[rev-vdW-DF2] SiH₂CH₃ adsorbed on the Br-precovered (6.5 nm⁻²), Si-terminated (112) surface of tetragonal MoSi₂, 1.24 nm² cell (remark: the surface itself rearranges; the layer rearranges into a higher form than its reference, and a lower one may exist; the layer has a lower arrangement that the search missed): net Bader charge on the adsorbate = 0.22 e, work function change on adsorption = -0.38 eV, highest harmonic wavenumber of the adsorbate = 3041 cm-1
[r²SCAN] amorphous oxide of In and Zn in the atomic ratio 2:1, O atom (bonded to 1 In and 3 Zn; 3.54 Å from the defect) at interstitial H (charge +1; as a hydroxyl; nearest metals In at 2.6 Å, Zn at 2.6 Å, In at 2.7 Å, In at 2.7 Å and In at 3.0 Å) (remark: such values missed their lab check; a learned potential made the glass; includes a lasting rearrangement of the glass): quadrupole coupling C_Q of ¹⁷O = -1.37 MHz, field-gradient asymmetry η = 0.37
[HSE06 on r2SCAN+rVV10 geometries] 8-formula-unit SrZrO₃ perovskite supercell with 1 Na substituted for Sr and 1 F for O, lowest arrangement found, stress-free, space group Pm (remark: not checked against measurements): calculated band gap = 5.4 eV
[HSE06] rutile GeO2 in P42/mnm, As on Ge's site next to F on O's site, charge +1, spin 1/2, about Cs symmetry, nucleus: O with 2 Ge at 1.88 to 1.89 Å and 1 As at 1.93 Å, 1.93 Å from the atom with the most spin, mean of 2 alike (remark: this charge is never the stable one): isotropic ¹⁷O hyperfine coupling a = -116 MHz, axial ¹⁷O hyperfine coupling b (A∥ = a + 2b) = -15.8 MHz, quadrupole coupling eQVzz/h of ¹⁷O = 8.22 MHz, field-gradient asymmetry η = 0.30, net spin on the atom (in its Voronoi cell) = 0.098 electrons, net s spin on the atom (in its PAW sphere) = 0.013 electrons
[r2SCAN+rVV10] 4L GaSe (AbbA BccB CaaC AccA stacking), sites lettered from the bottom, anions in capitals (remark: not checked against measurements): share of the conduction band minimum on layer 1 from the bottom = 21 %, share of the conduction band minimum on layer 2 from the bottom = 33 %, share of the conduction band minimum on layer 3 from the bottom = 29 %, share of the conduction band minimum on layer 4 from the bottom = 17 %
[r2SCAN+rVV10] α-cristobalite SiO₂(101) surface with 4.9 single silanol groups per nm², band of the C-H stretch of CH3 bonded to N (the lower in wavenumber of 2 such; one mode per cell) at the reacting site after the step La-O-H* + Hf(NMe2)4 → La-O-Hf(NMe2)3* + HNMe2 (earlier: LaCp3 binds at O-H and loses Cp as CpH, then H2O replaces the grafted group's Cp with OH, releasing CpH (twice)), 1.6 nm² cell (remark: such values missed their lab check in r2SCAN+rVV10; other bonds also changed, which the equation doesn't show; the product may have lower forms): harmonic wavenumber = 2879 cm-1, anharmonic wavenumber (Morse estimate) = 2739 cm-1, harmonic wavenumber with D in place of H = 2077 cm-1
[ωB97X-D3(BJ)] gaseous MoF5(NiPr2)⁺, doublet, cation of: (diisopropylamido)pentafluoromolybdenum (remark: the ion is at best metastable): shortest Mo-F distance (center to ligand) = 1.790 Å, longest Mo-F distance (center to ligand) = 1.800 Å, Mo-N distance = 2.150 Å, smallest F-Mo-F angle = 88 degrees, largest F-Mo-F angle = 171 degrees, smallest F-Mo-N angle = 81 degrees
[HSE06 on r2SCAN geometries] a-InGaZnO (In:Ga:Zn = 2:1:1), In atom (with a share of the trapped electrons; neighbours O at 2.11, 2.18, 2.24, 2.33 and 2.38 Å; nearest metal Ga at 2.65 Å; 1.95 Å from the defect) at an O vacancy with one H 2.9 Å away (charge -1; as H on metal; the missing O was bonded to 2 In, 1 Ga and 1 Zn; the metals nearest to the vacant site are Ga at 1.6 Å, In at 1.9 Å, Zn at 2.3 Å, In at 2.3 Å and Zn at 3.0 Å) (remark: such values missed their lab check, which had only other elements; a learned potential made the glass; it may ionize in a larger cell; metals trap two of the electrons, and in HSE06 such forms are almost never as stable as charge +1): quadrupole coupling C_Q of ¹¹⁵In = -182 MHz, field-gradient asymmetry η = 0.52